First-principles data

NiAl (Pm-3m), vacancy-mediated migration of magnesium, Al-site substitutional–vacancy pair, vacancy also on the Al site
functional: PBEsol on r2SCAN geometries
remark: not checked against measurements
solute-vacancy binding energy (positive if they attract): 0.11 eV

Ti2N (P42/mnm), vacancy-mediated migration of gold, Ti-site substitutional–vacancy pair, vacancy also on the Ti site
functional: RPBE on r2SCAN geometries
remark: not checked against measurements; the host rearranges differently round the pair and the lone vacancy
solute-vacancy binding energy (positive if they attract): 1.38 eV

TiN (Fm-3m), vacancy-mediated migration of lithium, Ti-site substitutional–vacancy pair, vacancy also on the Ti site
functional: optB86b-vdW on r2SCAN geometries
remark: not checked against measurements
solute-vacancy binding energy (positive if they attract): -0.05 eV

WC (P-6m2), Ru migration by the vacancy mechanism, on W's site, paired with a vacancy of W
functional: RPBE on r2SCAN geometries
remark: not checked against measurements
solute-vacancy binding energy (positive if they attract): 0.36 eV

WSi2 (I4/mmm), vacancy-mediated migration of indium, Si-site substitutional–vacancy pair, vacancy also on the Si site
functional: RPBE on r2SCAN geometries
remark: not checked against measurements; may not be converged with the cell's size
solute-vacancy binding energy (positive if they attract): 0.23 eV

Al3Sc (Pm-3m), vacancy-mediated migration of gallium, Al-site substitutional–vacancy pair, vacancy also on the Al site
functional: RPBE on r2SCAN geometries
remark: not checked against measurements
solute-vacancy binding energy (positive if they attract): 0.09 eV

CuAl2 (I4/mcm), Sn migration by the vacancy mechanism, on Al's site, paired with a vacancy of Al
functional: optB86b-vdW on r2SCAN geometries
remark: not checked against measurements
solute-vacancy binding energy (positive if they attract): 0.27 eV

TiSi2 (Fddd), Ga migration by the vacancy mechanism, on Si's site, paired with a vacancy of Si, axes a < b < c
functional: PBEsol on r2SCAN geometries
remark: not checked against measurements
solute-vacancy binding energy (positive if they attract): 0.11 eV

HfN (Fm-3m), vacancy-mediated migration of nickel, N-site substitutional–vacancy pair, vacancy also on the N site
functional: r2SCAN
remark: not checked against measurements
solute-vacancy binding energy (positive if they attract): 0.09 eV

TaSi2 (P6222), vacancy-mediated migration of germanium, Si-site substitutional–vacancy pair, vacancy also on the Si site
functional: RPBE on r2SCAN geometries
remark: not checked against measurements
solute-vacancy binding energy (positive if they attract): 0.18 eV

ZrN (Fm-3m), vacancy-mediated migration of zinc, N-site substitutional–vacancy pair, vacancy also on the N site
functional: r2SCAN
remark: not checked against measurements
solute-vacancy binding energy (positive if they attract): 0.17 eV

RuAl (Pm-3m), vacancy-mediated migration of copper, Al-site substitutional–vacancy pair, vacancy also on the Al site
functional: RPBE on r2SCAN geometries
remark: not checked against measurements; a structure wasn't relaxed in its final electronic state; the vacancy wasn't relaxed in its final electronic state
solute-vacancy binding energy (positive if they attract): 0.19 eV

TiC (Fm-3m), Ni migration by the vacancy mechanism, on C's site, paired with a vacancy of C
functional: RPBE on r2SCAN geometries
remark: not checked against measurements
solute-vacancy binding energy (positive if they attract): 0.14 eV

Ti5Si3 (P63/mcm), vacancy-mediated migration of gold, Ti-site substitutional–vacancy pair, vacancy also on the Ti site
functional: RPBE on r2SCAN geometries
remark: not checked against measurements
solute-vacancy binding energy (positive if they attract): 0.24 eV

Nb2N (P-31m), vacancy-mediated migration of cobalt, Nb-site substitutional–vacancy pair, vacancy also on the Nb site
functional: PBEsol on r2SCAN geometries
remark: not checked against measurements
solute-vacancy binding energy (positive if they attract): 0.50 eV

VN (P-6m2), vacancy-mediated migration of aluminum, V-site substitutional–vacancy pair, vacancy also on the V site
functional: RPBE on r2SCAN geometries
remark: not checked against measurements; a structure wasn't relaxed in its final electronic state
solute-vacancy binding energy (positive if they attract): 0.51 eV